| Formula | Space group | Case | Theory | Remark | Result |
|---|---|---|---|---|---|
| the reaction MoO2Cl2* → MoOCl2* + O* on Mo(321) precovered with 10.8 O per nm² | - | 1.11 nm² cell | r²SCAN+rVV10//rev-vdW-DF2 | the same calculation in rev-vdW-DF2 missed its lab check on clean surfaces' barriers; the layer rearranges into a higher form than its reference, and a lower one may exist; an adsorbed state may be short-lived; the barrier may be far too high, as the path may not begin at the reactant's lowest pose; the saddle has no imaginary mode on a rigid slab; an earlier saddle may be higher | activation barrier relative to the adsorbed reactant 0.81 eV |
| O vacancy near an interface of the HfO2/SiO2/Si(001) stack | - | 4.5 Å into the amorphous HfO2 from interface 2, the first interface of SiO2 with HfO2, at a site bonded to 3 Hf | r2SCAN | one site in one model; shallow levels aren't counted; a lower structure may be missing | single stable charge state over the full range of EF in the Si gap 2 e |
| W(110) (clean surface) | - | (cyclopentadienyl)trimethoxohafnium adsorbed on a full inhibitor layer of acetic acid (bound by AcOH → C2H3O2* + ½ H2; 7.4 per nm²), less one molecule per cell,, 1.48 nm² cell, gas at 10 Pa | transition-state theory on rev-vdW-DF2//r²SCAN+rVV10 | not checked against measurements; with estimated vibrations | log₁₀ of the equilibrium fractional surface coverage of the undissociated molecule at 250 °C, reactions excluded -13.4 |
| gaseous CuCp(PF3) | - | name: (cyclopentadienyl)(trifluorophosphine)copper | binary-encounter-Bethe (BEB) theory on Hartree-Fock orbitals with an ωB97M-V threshold | not checked against measurements; Hartree-Fock's electronic state may differ from DFT's | Maxwell-averaged electron ionisation rate coefficient ⟨σv⟩ at Te = 2 eV 7.5e-16 m³/s; Maxwell-averaged electron ionisation rate coefficient ⟨σv⟩ at Te = 3 eV 4.3e-15 m³/s; Maxwell-averaged electron ionisation rate coefficient ⟨σv⟩ at Te = 5 eV 2.2e-14 m³/s; Maxwell-averaged electron ionisation rate coefficient ⟨σv⟩ at Te = 10 eV 1.1e-13 m³/s |
| cubic Sc2O3 | Ia-3 | As on Sc's site, on the 8a site with 6 O neighbours at a mean 2.12 Å, with the pure elements as reservoirs | r²SCAN with HSE06 band edges | not checked against measurements | defect formation energy at mid-gap 7.74 eV; favoured charge state with the Fermi energy at the middle of the band gap 2 e |
| amorphous SiO2 slab bearing 4.1 OH per square nanometer of surface | - | band of the antisymmetric C-H stretch of CH2 bonded to C and N (mixed with the symmetric C-H stretch of CH3 bonded to C; 2 modes per cell) at the reacting site after the step O-H* + O-Hf(NEtMe)3* → (O)2Hf(NEtMe)2* + HNEtMe (earlier: Hf(NEtMe)4 binds at O-H and loses NEtMe as HNEtMe), 1.5 nm² cell | rev-vdW-DF2 | one small patch, and a learned potential made the glass; the product may have lower forms | average length of the stretching bonds 1.107 Å |
| the reaction N2* → 2 N* on Rh(111) | - | - | r²SCAN+rVV10//rev-vdW-DF2 | the same calculation in rev-vdW-DF2 missed its lab check; the slab's lower magnetic state isn't used | activation barrier relative to the adsorbed reactant 2.21 eV; apparent activation energy relative to the gas-phase reactant 1.45 eV |
| amorphous InGaO_x (In/Ga = 3/1) | - | O atom (bonded to 2 In and 1 Ga; 3.85 Å from the defect) at an O vacancy (charge +2; the missing O was bonded to 1 In and 2 Ga; nearest metals Ga at 2.1 Å, In at 2.3 Å, Ga at 2.8 Å, In at 3.4 Å and Ga at 3.4 Å) | LAK on r²SCAN geometries | such values missed their lab check; a learned potential made the glass; includes a lasting rearrangement of the glass | C_Q (e²qQ/h) of ¹⁷O 4.83 MHz |
| Σ5 (201) twin boundary in B20 CoSi | - | - | LDA + Landauer transport | the same calculation in r2SCAN missed its lab check on pure metals' clean boundaries; sensitive to the cell, as the crystal has few channels; its magnetic state is unsure | spin-up specific resistance 70.9 fΩ m²; RA_↓ 70.9 fΩ m² |
| Cl atom elimination from TaF3Cl upon gas-phase electron capture to leave the TaF3⁻ anion | - | - | r²SCAN-D4//ωB97X-D3(BJ) | not checked against measurements | thermochemical reaction threshold ΔE(0 K) 3.67 eV |
| breaking of the Si-O bond in a cluster model of SiO2, SiF3-OSiH3, on reaction with H2PO4⁻ in the aqueous phase | - | 3 further explicit waters, etchant at 1 mol/L, associative path | LC-ωPBE-D3(BJ)/SMD//B3LYP-D4 | this method missed its lab check | Gibbs free energy barrier at 25 °C (largest rise from the reactants or any preceding minimum) 30.7 kJ/mol; log10(k_Eyring/s⁻¹) per bond at 25 °C with 1 mol/L etchant 7.4 |
| initially bare Ru(10-10), after adsorbing 2.2 O per nm² | - | removal of one surface atom as Ru(g), 0.92 nm² cell | RPBE//r²SCAN+rVV10 | not checked against measurements; an upper bound; r2SCAN+rVV10's magnetism here may be an artefact | removal energy at the easiest site found, with any ligands taken from the surface 6.86 eV |
| monolayer SnS2 on monolayer HfS2 in antiparallel AbC BaC stacking | - | sites lettered from the bottom, anions in capitals, strained to a common lattice | optB86b-vdW | not checked against measurements; sensitive to the choice of valence shells | energy difference relative to the AbC AcB stacking configuration 10.93 meV per unit cell; distance from the top atomic plane of the lower layer to the bottom atomic plane of the upper layer 3.048 Å |
| gaseous NiCl2(SMe2) | - | name: dichloro(dimethyl sulfide)nickel | r²SCAN-D4//ωB97X-D3(BJ) | not checked against measurements | VIE 8.83 eV; vertical electron affinity EA_v 1.91 eV; adiabatic electron affinity (EA_a) 1.99 eV; anion vertical electron detachment energy (VEDE) 2.16 eV |
| amorphous oxide with a metal composition of In:Ga:Zn = 1:3:6 | - | In atom (neighbours O at 2.11, 2.14, 2.18, 2.22, 2.23 and 2.30 Å; nearest metal Zn at 3.13 Å; 2.89 Å from the defect) at interstitial H (charge +1; as a hydroxyl; nearest metals Ga at 2.3 Å, Zn at 2.5 Å, In at 2.6 Å, In at 2.9 Å and Ga at 2.9 Å) | HSE06 on r²SCAN geometries | such values missed their lab check, which had only other elements; a learned potential made the glass | ¹¹⁵In nuclear quadrupole coupling constant (C_Q) -198 MHz; electric field gradient asymmetry parameter 0.36 |
| Al3YN4 | No. 8 | substitutional hafnium impurity at the yttrium site, an ordered alloy | r2SCAN | - | net atomic charge of Hf from Bader analysis, defect charge state +1 2.29 e |
| Si(001)-(2×1):Cl at an in-plane strain of −3.0% | - | reaction H(g) + Cl* → HCl(g) (abstraction by a radical) at a surface Si atom, 2.22 nm² cell | r²SCAN+rVV10 | this method missed its lab check on barriers | activation energy with respect to the adsorbed reactant 0.23 eV; transition state energy with respect to the isolated reactants 0.18 eV; reverse activation barrier measured from the adsorbed final state 0.77 eV; energetic span δE, max(Ej − Ei) with state j after state i, desorption included 0.23 eV |
| diamond (carbon) | - | hydrogen interstitial, charge -1, D3d symmetry | PBEsol at r²SCAN's lattice | - | average H–C bond length over 2 bonds to the defect H 1.168 Å |
| TS3 structure on the Ge–O cleavage pathway of GeF3-OGe(OH)3 (a molecular model of GeO2) reacting with HF in water | - | 3 further explicit waters, etchant at 1 mol/L, associative path; at this point: H transfer | ωB97M-V/SMD//B3LYP-D4 | - | Wiberg bond index of the Ge–O bond to the leaving group 0.49; charge of the central Ge in Knizia's intrinsic atomic orbital scheme 1.86 e; q_IAO(leaving O) -0.84 e |
| gas-phase reaction InMe2(OPh) → InMe2 + OPh | - | - | a collision-limit estimate on CCSD(T)//PBE0-D3(BJ) | not checked against measurements | log₁₀ of the upper-bound high-pressure-limit rate coefficient in s⁻¹ at 200 °C -12.7; log₁₀ of the upper-bound high-pressure-limit rate coefficient in s⁻¹ at 300 °C -7.0; log₁₀ of the upper-bound high-pressure-limit rate coefficient in s⁻¹ at 400 °C -3.1 |
| wurtzite zinc oxide | No. 186 | indium–vacancy complex (In_Zn–V_Zn), charge +1, spin 1, about Cs symmetry, nucleus: O with 4 Zn at 1.95 to 1.98 Å, 3.01 Å from the atom with the most spin, mean of 2 alike | HSE06 | - | site-projected net spin of p character (PAW sphere) 0.031 electrons |
| InP (F-43m) at 6.25% C occupancy of the In site (1.2×10²¹ C atoms per cm³) | - | periodic array of neutral dopants, at the undoped r2SCAN+rVV10 lattice, site symmetry 3m, no spin-orbit coupling | r2SCAN | not checked against measurements; another form is close in energy, and other methods may prefer it | proportion of the CBM wavefunction residing on C 4.4 %; CBM spin splitting (minority − majority) 0.031 eV |
| gas-phase reaction Cu(hfac)2(py) → Cu(hfac)2 + pyridine | - | hfac: hexafluoroacetylacetonato, py: pyridine | a collision-limit estimate on r²SCAN-D4//PBE0-D3(BJ) | not checked against measurements | log₁₀ of the upper-bound high-pressure-limit rate coefficient in s⁻¹ at 200 °C 9.9; log₁₀ of the upper-bound high-pressure-limit rate coefficient in s⁻¹ at 300 °C 11.3; log₁₀ of the upper-bound high-pressure-limit rate coefficient in s⁻¹ at 400 °C 12.3 |
| gas-phase reaction WCl3(OH)3 → WCl3(OH)2 + OH | - | - | ωB97M-V//PBE0-D3(BJ) | not checked against measurements | bond dissociation enthalpy, ΔH_298 277.2 kJ/mol; reaction Gibbs free energy at 298 K and 1 bar 227 kJ/mol; reaction Gibbs free energy at 500 K and 1 bar 194 kJ/mol; reaction Gibbs free energy at 700 K and 1 bar 161 kJ/mol |